Crystal  Space group  System  Theory  Remark  Result
O substituting for S in free-standing monolayer 1T-HfS2  -  -  HSE  such sites, shapes and spins missed their lab check  total spin magnetization for charge state +2 0.0 Bohr magnetons; dNN(O–Hf), q = +2 2.11 Å; O Bader charge, charge state +2 -1.36 e; total spin magnetization for charge state 0 0.0 Bohr magnetons; dNN(O–Hf), q = 0 2.10 Å; O Bader charge, charge state 0 -1.35 e
the reaction Rh(acac)* + O* → Rh* + CH3C(O)2CHC(CH3)O* on Rh(211)  -  acac: acetylacetonate  rev-vdW-DF2  -  breaking Rh-O bond distance at the TS 3.25 Å; C-O separation at the saddle point for the nascent bond 1.87 Å; magnitude of the TS imaginary frequency with the slab atoms held fixed 199 cm^-1; total net Bader charge of the adsorbed species in the TS geometry -1.14 e; zero-point energy correction to the forward activation energy -0.02 eV
amorphous In-Zn mixed oxide with a molar In-to-Zn ratio of 1:1  -  O atom (bonded to 2 In and 2 Zn; 3.87 Å from the defect) at an O vacancy holding two H (charge +2; as one H on metal and a hydroxyl; the missing O was bonded to 2 In and 1 Zn; nearest metals Zn at 1.9 Å, In at 2.0 Å, In at 2.3 Å, In at 3.2 Å and In at 3.4 Å)  LAK on r2SCAN geometries  such values missed their lab check; a learned potential made the glass  NQCC C_Q for ¹⁷O 2.53 MHz
NiSi  No. 62  freestanding nanowire (growth direction [100], diameter 0.77 nm), modeled as a periodic Ni10Si10 cell of 20 atoms  r²SCAN  not checked against measurements; partly reconstructed from the ideal cut  excess energy with respect to bulk at 0 K 0.772 eV per atom; excess energy normalized by the nominal surface area at 0 K 2.00 J m-2
isolated neutral K–Os diatomic system  -  lowest-energy state found, with respect to the isolated atoms  scalar-relativistic LDA  not checked against measurements; lacks spin-orbit coupling, which matters here  interaction energy at a separation of 1 Å 136.5 eV; interaction energy at a separation of 1.1 Å 85.31 eV; interaction energy at a separation of 1.2 Å 53.79 eV; interaction energy at a separation of 1.3 Å 33.83 eV; interaction energy at a separation of 1.4 Å 21.03 eV; interaction energy at a separation of 1.5 Å 12.38 eV
gas-phase dissociative electron attachment e⁻ + TaMe → Ta⁻ + CH3  -  -  r2SCAN-D4//ωB97X-D3(BJ)  not checked against measurements; an atom's spin-orbit lowering may be too small  thermochemical threshold at 0 K 2.27 eV
extra Rh atom in OSG (SiCOH) with a methyl group on every Si  -  +2 charge state, Fermi level at the middle of the gap, averaged over supercells using the most stable site in each  PBEsol on r2SCAN geometries  not checked against measurements; the glass is a bond-switching model  solution energy referenced to bulk Rh 7.15 eV; formation energy with μ_Rh set to the energy of an isolated Rh atom 0.48 eV
Mo(OH)(ad) → MoO(ad) + H(ad) on β-Mo2N(001) (Mo/N-terminated)  -  -  harmonic transition-state theory on optB88-vdW//rev-vdW-DF2  the same calculation in rev-vdW-DF2 missed its lab check on barriers  200 °C forward rate constant, log10(k/s⁻¹) 0.4; 300 °C forward rate constant, log10(k/s⁻¹) 2.3; 400 °C forward rate constant, log10(k/s⁻¹) 3.6; log10 of the reverse rate constant in s⁻¹ at 300 °C, per site at unit coverages -1.0
Ir  No. 225  Te substitutional  LAK + defect scattering theory  spin-orbit coupling would change it  dilute-limit defect resistivity per at.% 4.81 μΩ cm per at.%
Ni(iPr-amd)2 adsorbed on Al/Ni-terminated NiAl(110) precovered with 0.6 iPr-amd per nm²  -  1.64 nm² cell, iPr-amd: N,N'-diisopropylacetamidinate  optB88-vdW//rev-vdW-DF2  the same calculation in rev-vdW-DF2 missed its lab check on clean surfaces; it binds differently on the clean surface  ΔE_ads relative to the clean surface (positive = weaker adsorption) 0.86 eV
amorphous SiO2 with 4.1 OH per nm²  -  reaction O-H* + Ru(EtCp)(NC4H4) → O-Ru(EtCp)* + pyrrole (Ru(EtCp)(NC4H4) = (ethylcyclopentadienyl)(pyrrolyl)ruthenium) at a full inhibitor layer of bis(dimethylamino)dimethylsilane (bound by SiMe2(NMe2)2 + H* → SiC4H12N* + C2H7N; 2.1 per nm²), 1.45 nm² cell, gas at 10 Pa  transition-state theory on r2SCAN+rVV10  not checked against measurements; no saddle was found; one patch of a glass that a learned potential made; the products lie above the transition state; the slab has a lower form; with estimated vibrations  log10 of the reactive uptake coefficient at 250 °C -12.9
bare IrO2(110) surface  -  surface Ir atom (bonded to 6 O; 1.2 Å below the surface's top heavy atom; one of 6 alike)  r2SCAN+rVV10  the thin slab distorts  shortest Ir–O bond length 1.95 Å; max. Ir-O bond distance 2.00 Å
reaction CHClBr2(g) → CHBr2(g) + Cl(g)  -  -  CCSD(T)//ωB97X-D3(BJ)  not checked against measurements  ΔE_diss(0 K) 3.15 eV
amorphous WO3 with 4.1 OH/nm² (model of the native oxide on W)  -  reaction Hf(NMe2)4 → HfC8H24N4(H2)* (in which the surface's O-H bond parts, with what it took from the surface in brackets; Hf(NMe2)4 = tetrakis(dimethylamido)hafnium) at a full inhibitor layer of (dimethylamino)trimethylsilane (bound by SiMe3(NMe2) + H* → SiC3H9* + C2H7N; 2.7 per nm²), in-plane cell area 1.46 nm²  HSE06-D3(BJ)//r2SCAN+rVV10  not checked against measurements; a higher saddle may lie on the way; from a constrained structure, not a true saddle; one patch of a glass that a learned potential made  saddle-point energy relative to the isolated reactants 2.24 eV; ΔE‡ (from the adsorbed state) 3.00 eV
product complex in the Al(SiH3)Cl2 + HCl silylation channel of the gas-phase AlCl3 + SiH4 reaction  -  2S+1 = 1  r2SCAN-D4//ωB97X-D3(BJ)  not checked against measurements  relative enthalpy at 298 K (vs. separated reactants) 111.1 kJ mol⁻¹
gas-phase ion-pair formation e⁻ + InMe3(OMe2) → InMe2(OMe2)⁺ + CH3⁻ + e⁻  -  -  ωB97M-V//ωB97X-D3(BJ)  not checked against measurements  thermochemical threshold at 0 K 7.81 eV
gaseous TeS2  -  name: tellurium disulfide  PBE0-D3(BJ)//ωB97X-D3(BJ)  this method's mean absolute error is over its lab check's limit  electron affinity E(optimized neutral) − E(optimized anion) 2.70 eV
splitting of chemisorbed WO2 into adsorbed WO and an oxygen adatom on Si-terminated WSi2(112) with the tetragonal structure  -  -  optB88-vdW//rev-vdW-DF2  this method puts whole depositions too far uphill; the surface itself rearranges  reaction energy at infinite separation of the adsorbed species 0.20 eV
prereaction complex for gas-phase formation of SiH2ClN(CH3)2 and HCl from SiH2Cl2 and HN(CH3)2 by protonolysis  -  2S+1 = 1  ωB97X-D3(BJ)  -  H–Cl distance (bond formed in the reaction) 2.80 Å; H-Cl Mayer bond order (bond formed by the reaction) 0.00
gas-phase reaction TiF4 + SiH4 → TiHF3 + SiH3F  -  -  PBE0-D3(BJ)  not checked against measurements  enthalpy of activation at 298 K (one step, relative to separated reactants) 103.6 kJ mol⁻¹; entropy of the transition state relative to the separated reactants at 298 K and 1 bar, single step -124 J/(mol K)
IrAl  No. 221  -  r²SCAN  not checked against measurements  bulk Sharvin conductance per unit area in the [100] direction at 300 K 0.322 ×10¹⁵ S/m²
polar Pca2₁ phase of ZrO2 with 3.12 cat.% Ba and compensating vacancies on 1.56% of O sites  -  ε_biax = +2%, (001) film, one Zr31BaO63 SQS, monodomain, axes: 1 long, 3 along P (P = 0 in fluorite)  LDA  not checked against measurements  elastic stiffness coefficient c11 (Voigt notation) 294 GPa; elastic stiffness coefficient c22 (Voigt notation) 337 GPa; elastic stiffness coefficient c33 (Voigt notation) 321 GPa; elastic stiffness coefficient c23 (Voigt notation) 105 GPa; elastic stiffness coefficient c13 (Voigt notation) 91 GPa; elastic stiffness coefficient c12 (Voigt notation) 96 GPa
CaF2-type CoSi2  -  -  RPBE + Boltzmann transport  the same calculation in r2SCAN missed its lab check  carrier mean free path of the electrons at 295 K, as the ρλ product over the electron-phonon resistivity 9.04 nm; current-weighted electron mean free path at 295 K 9.61 nm
gas-phase reaction WO(OMe)4 → WO(OMe)3 + OMe  -  -  ωB97M(2)//PBE0-D3(BJ)  not checked against measurements  bond-breaking enthalpy at 298 K 374.4 kJ mol⁻¹
reaction of adsorbed HI with adsorbed O to form adsorbed OH and adsorbed I on copper (111)  -  -  harmonic transition-state theory on rev-vdW-DF2  this method missed its lab check on barriers; probably too high; no saddle, as the path falls straight to the products  log10 of the reverse rate constant in s⁻¹ at 300 °C, per site at unit coverages -3.9
gas-phase electron-impact dissociative ionization ZrCl4 + e⁻ → Cl⁺ + ZrCl3 + 2e⁻  -  -  r2SCAN-D4//ωB97X-D3(BJ)  not checked against measurements  thermochemical threshold at 0 K 17.97 eV
a-InGaZnO4 model prepared by cooling at 3 K/ps  -  Ga atom (bonded to 4 O; 2.64 Å from the defect) at interstitial H (charge -1; as H on metal; nearest metals Ga at 1.6 Å, Zn at 1.8 Å, Zn at 2.5 Å, Ga at 2.6 Å and Zn at 2.7 Å)  r²SCAN  such values missed their lab check; a learned potential made the glass; usually not the lowest form at this charge  ⁷¹Ga quadrupole coupling C_Q (eQV_zz/h) 23.5 MHz; EFG asymmetry parameter η 0.78
a free-standing (110) film of 6 cation layers cut from tetragonal (P42/nmc) HfO2  -  indexed on a 3.6 × 3.6 × 5.2 Å cell, with 2 × (O replaced by 2 F) on each face per 26 Å² cell  r2SCAN+rVV10  not checked against measurements; it may have no barrier to the lower form; only metastable  diagonal component of the surface stress tensor along the 5.04 Å cell edge (tension positive) 0.59 N/m; transverse surface stress (90° to the 5.04 Å cell axis, tensile > 0) -1.50 N/m; absolute in-plane shear surface stress parallel to the 5.04 Å cell edge 0.01 N/m
gas-phase reaction BHI2 → BI2 + H  -  -  PBE0-D3(BJ)  not checked against measurements  bond-breaking enthalpy at 298 K 406.2 kJ mol⁻¹; ΔS(298 K, 1 bar) for the reaction 117 J/(mol K)
gas-phase reaction BHI2 → BHI + I  -  -  optB88-vdW//PBE0-D3(BJ)  not checked against measurements  ΔrH(298 K) 333.1 kJ mol⁻¹
β-Si3N4  No. 176  C-on-N substitution, N site with 3 Si ligands, mean bond length 1.73 Å, net spin moment 0 μB when the charge is +1 and 1 μB when it is 0  DD-r2SCAN  one vibration describes it poorly; such values missed their lab check  electron–phonon coupling strength (Huang–Rhys factor) in charge state +1, from the geometry of charge state 0 16; 1D effective phonon energy ħΩ, charge +1, +1/0 CCD 67 meV; electron–phonon coupling strength (Huang–Rhys factor) in charge state 0, from the geometry of charge state +1 77; 1D effective phonon energy ħΩ, charge 0, +1/0 CCD 47 meV; 0 K emission peak width (FWHM) for capture of a CBM electron by the +1 charge state 0.91 eV
isolated neutral Te–Lu diatomic system  -  lowest state found, impact parameter b = 0, vs. Ecm  scalar-relativistic r2SCAN  not checked against measurements  minimum interatomic separation R_min in a collision at 1000 eV 0.737 Å; minimum interatomic separation R_min in a collision at 3000 eV 0.543 Å